First-principles data

Compound; Space group; measured; Functional; Remark; Result
CuMoTi₂; P4/nmm; -; r2SCAN; the magnetic order is undecided; "maximum local moment m_max 0.32 μB; net magnetization 0.08 T; unsigned degree of spin polarisation at E_F 10 %; magnetic energy difference ΔE = E_other − E_FM (lowest-energy other order) 0.0 meV per magnetic atom"
monoclinic Ni₃Se₄; -; -; r2SCAN; -; "maximum local moment m_max 0.88 μB; net magnetization 0.04 T; unsigned degree of spin polarisation at E_F 41 %"
Nb₂Fe₂Pb₃BaO₁₂; P4₂nm; -; r2SCAN+U; -; "maximum local moment m_max 3.85 μB; net magnetization 0.00 T; magnetic energy difference ΔE = E_other − E_FM (lowest-energy other order) -12.7 meV per magnetic atom"
CuPdPt2O7; P-1; -; r2SCAN+U; -; "maximum local moment m_max 0.65 μB; net magnetization 0.00 T; magnetic energy difference ΔE = E_other − E_FM (lowest-energy other order) -8.8 meV per magnetic atom"
V₂AlO₄; I4₁/amd; -; r2SCAN+U; -; "maximum local moment m_max 1.83 μB; net magnetization 0.00 T; unsigned degree of spin polarisation at E_F 0.00 %; magnetic energy difference ΔE = E_other − E_FM (lowest-energy other order) -191.8 meV per magnetic atom"
TaNiSr₂O₆; I4/m; -; r2SCAN+U; the magnetic order is undecided; "maximum local moment m_max 1.12 μB; net magnetization 0.00 T; unsigned degree of spin polarisation at E_F 0.00 %; magnetic energy difference ΔE = E_other − E_FM (lowest-energy other order) 0.0 meV per magnetic atom"
WO₂; P4₂/mnm; -; r2SCAN+U; -; "maximum local moment m_max 1.01 μB; net magnetization 0.67 T; unsigned degree of spin polarisation at E_F 100 %; magnetic energy difference ΔE = E_other − E_FM (lowest-energy other order) 19 meV per magnetic atom"
V₂SiO₅; Fddd; -; r2SCAN; -; "maximum local moment m_max 1.43 μB; net magnetization 0.00 T; magnetic energy difference ΔE = E_other − E_FM (lowest-energy other order) -73 meV per magnetic atom"
VTl₂O₃; Pm; -; r2SCAN+U; the magnetic order is undecided; "maximum local moment m_max 0.75 μB; net magnetization 0.10 T; magnetic energy difference ΔE = E_other − E_FM (lowest-energy other order) 1 meV per magnetic atom"
CuAl2-type FeGe₂; -; ordered moment = 1 μB (for Fe, 4.2 K, approximate); r2SCAN; -; "maximum local moment m_max 2.08 μB; net magnetization 0.00 T; unsigned degree of spin polarisation at E_F 0.00 %; magnetic energy difference ΔE = E_other − E_FM (lowest-energy other order) -68 meV per magnetic atom"
OsOBr2; Immm; -; r2SCAN+rVV10; -; "maximum local moment m_max 0.34 μB; net magnetization 0.00 T; magnetic energy difference ΔE = E_other − E_FM (lowest-energy other order) -44 meV per magnetic atom"
AlMnSi; Fdd2; -; r2SCAN+rVV10; -; "maximum local moment m_max 1.63 μB; net magnetization 0.00 T; magnetic energy difference ΔE = E_other − E_FM (lowest-energy other order) -252 meV per magnetic atom"
Mn₂Sc; Cmcm; -; r2SCAN; -; "maximum local moment m_max 3.57 μB; net magnetization 0.00 T; unsigned degree of spin polarisation at E_F 0.00 %"
Cr₄YLa₃O₁₆; P-4m2; -; r2SCAN+U; -; "maximum local moment m_max 0.76 μB; net magnetization 0.00 T; magnetic energy difference ΔE = E_other − E_FM (lowest-energy other order) -9 meV per magnetic atom"
HfEuLi₂F₈; I-4; -; r2SCAN; the magnetic order is undecided; "maximum local moment m_max 6.73 μB; net magnetization 0.56 T; magnetic energy difference ΔE = E_other − E_FM (lowest-energy other order) 0.0 meV per magnetic atom"
NaCuMn4Te6; Cm; -; r2SCAN; -; "maximum local moment m_max 4.37 μB; net magnetization 0.56 T; unsigned degree of spin polarisation at E_F 100 %; magnetic energy difference ΔE = E_other − E_FM (lowest-energy other order) 21 meV per magnetic atom"
Mo₂O₃; Pbcn; -; r2SCAN+U; -; "maximum local moment m_max 1.69 μB; net magnetization 0.00 T; magnetic energy difference ΔE = E_other − E_FM (lowest-energy other order) -155 meV per magnetic atom"
VAsO₃; R-3; -; r2SCAN+rVV10; the magnetic order is undecided; "maximum local moment m_max 1.38 μB; net magnetization 0.00 T"
Os₂BaB₂; I4/mmm; -; r2SCAN; the magnetic order is undecided; "maximum local moment m_max 0.11 μB; net magnetization 0.04 T; unsigned degree of spin polarisation at E_F 4 %; magnetic energy difference ΔE = E_other − E_FM (lowest-energy other order) 1 meV per magnetic atom"
FeNiB2; Amm2; -; r2SCAN; -; "maximum local moment m_max 1.80 μB; net magnetization 0.00 T; unsigned degree of spin polarisation at E_F 0.00 %; magnetic energy difference ΔE = E_other − E_FM (lowest-energy other order) -11 meV per magnetic atom"
VTa₃B₈; P6/mmm; -; r2SCAN; the magnetic order is undecided; "maximum local moment m_max 0.26 μB; net magnetization 0.00 T; unsigned degree of spin polarisation at E_F 0.00 %; magnetic energy difference ΔE = E_other − E_FM (lowest-energy other order) -1 meV per magnetic atom"
CoLiB₄; Pbam; -; r2SCAN; the magnetic order is undecided; "maximum local moment m_max 0.15 μB; net magnetization 0.00 T; unsigned degree of spin polarisation at E_F 0.00 %; magnetic energy difference ΔE = E_other − E_FM (lowest-energy other order) 0.0 meV per magnetic atom"
LiTi2O3; P4/mmm; -; r2SCAN; the magnetic order is undecided; "maximum local moment m_max 0.30 μB; net magnetization 0.03 T; unsigned degree of spin polarisation at E_F 36 %; magnetic energy difference ΔE = E_other − E_FM (lowest-energy other order) -4 meV per magnetic atom"
SmMn2O5; Pbam; -; r2SCAN+U; 4f moments left out; "maximum local moment m_max 3.28 μB; net magnetization 0.00 T; magnetic energy difference ΔE = E_other − E_FM (lowest-energy other order) -5 meV per magnetic atom"